1. Hf4S3Se5 in Pm, V_Hf^{0} (site 1 of 4), simulation box of 24 atoms: r2SCAN+D3(BJ) (remark: doubtful: the cell, or its vacuum, may be too small for this result) mean outward shift of the defect site's first shell of neighbours 0.040 Å, largest shift of a host atom 1.192 Å
2. TaNbGe4 in C2/m, (100) surface, 8.5 Å thin film: DFT-HSE06 density of states within about 0.2 eV of the Fermi level 0.350 states/eV per atom
3. Ag5Cu4 in P-3m1, V_Cu^{0} (next to 3 Ag and 9 Cu), simulation box of 36 atoms: r2SCAN+D3(BJ) density of states within about 0.4 eV of the Fermi level 0.274 states/eV per atom
4. Mg6Y2Zr in P6/mmm, H_i^{0}, simulation box of 27 atoms: DFT-PBEsol density of states within about 0.4 eV of the Fermi level 0.795 states/eV per atom
5. YNb2Ru3 in P4/mmm, Nb_i^{0}, 24-site supercell, all Δμ = 0 relative to the elemental phases: r2SCAN+D3(BJ) defect formation energy 5.77 eV
6. ZrTa2Nb3 in P4/mmm, (110) surface, 4.7 Å film: HSEsol calculated band gap 0.00 eV
7. VPd5 in Cmmm, (100) surface, 7.7 Å thin film: DFT-r2SCAN net moment 0.26 μB per atom
8. Co2AuCu3Sn6 in P312: DFT-PBEsol energy of formation -0.09 eV per atom
9. Ba2SnGe in Amm2, (010) surface, 7.7 Å thin film: DFT-r2SCAN density of states within about 0.2 eV of the Fermi level 0.905 states/eV per atom
10. MgC2 in P42/mnm, Ru_Mg, 6.25% Ru-doped: DFT-HSE06 calculated widest gap near the Fermi level 2.893 eV, calculated gap between filled and empty levels 2.893 eV
11. Ti13Co2 in P-1: r2SCAN+rVV10 density of states within about 0.4 eV of the Fermi level 1.141 states/eV per atom
12. CaPd2InGa, film with its surfaces parallel to the (100) planes, around 9 Å in thickness, indices relative to the ordered structure's axes, outermost Ga exchanged for Si: DFT-HSE06 work function 3.83 eV
13. HfTa2Al2 in P4/mbm: rMS-RPBEl (remark: doubtful: it includes the strain energy of another functional's geometry) energy of formation -0.21 eV per atom
14. Co4Pt in I4/m: DFT-PBEsol volume 11.5 Å³ per atom
15. Mg3TiRh4 in P4/mmm, Cu_Rh, substitution level 1/16: DFT-r2SCAN density of states within about 0.4 eV of the Fermi level 0.331 states/eV per atom
16. La2NiZnO6 in R-3, (11-20) surface, 11.0 Å thin film: DFT-HSE06 calculated band gap 1.83 eV
17. CaScAu4 in P4/mmm: DFT-PBEsol volume 19.1 Å³ per atom
18. RaGa2Br6 in R3, sheet, 1 layer: rev-vdW-DF2 electron affinity 3.59 eV
19. CaC12 in P6/mmm, sheet, 1 layer: HSE06+D3(BJ) calculated band gap 0.00 eV [measured: bulk CaC12 (simple cubic): band gap 0 eV (a metal, no gap)]
20. 1T-VS2, In_V, substitution level 1/9: HSE06+D3(BJ) density of states within about 0.4 eV of the Fermi level 0.176 states/eV per atom, spin polarisation near the Fermi level 64.68 %, net spin moment of the cell 7.122 μB, largest spin moment on one atom 1.502 μB
21. CaS2O6, Sc substituting for Ca in a sheet, 1 in 4: MS1 net spin moment of the cell 1 μB, largest spin moment on one atom 0.808 μB
22. SrB2MnO6 in R-3: EV93 largest spin moment on one atom 2.820 μB
23. Pd3Ag2Al in C2/m: DFT-HSE06 density of states within about 0.4 eV of the Fermi level 0.210 states/eV per atom
24. Ti4Zr2Co5Rh in I4/mmm: HSE12 density of states within about 0.4 eV of the Fermi level 0.419 states/eV per atom
25. In5AlAs6 in R3: PET-OMAD-S (machine-learned potential) bulk modulus 55 GPa
26. SrRuSi3 in I4mm: PET-OMAD-S (machine-learned potential) volume 17.7 Å³ per atom
27. Zn4SnGeO8 in C2/m, V_Zn^{0} (6-fold site), 28-site supercell, all Δμ = 0 relative to the elemental phases: DFT-HSE06 (remark: doubtful: it includes the strain energy of another functional's geometry) defect formation energy 6.66 eV
28. Fe4Pt5Pd in P4/mmm: EAM (force field) elastic constant C44 87.30 GPa, Poisson's ratio (Hill average) 0.381
29. ZrTeSe4 in P2/m, 2D sheet, 2-layer slab: HSE06+D3 calculated smallest direct gap 1.401 eV
30. Cd2GeTe4 in I-42m: DFT-r2SCAN mean electron mass 0.75 electron masses
31. Nb2MoGa2 in P4/mbm: SevenNet-0 (machine-learned potential) lowest optical phonon at the zone centre (negative if imaginary) 38.44 cm⁻¹
32. Y2TeSe2 in C2/m: DFT-r2SCAN volume 31.1 Å³ per atom